{"compound": "gaseous MoO2EtCl", "system": "name: chloro(ethyl)dioxomolybdenum", "method": "ωB97X-D3(BJ)", "smallest Cl-Mo-O angle [degrees]": 113, "largest Cl-Mo-O angle [degrees]": 114, "O-Mo-O angle [degrees]": 109}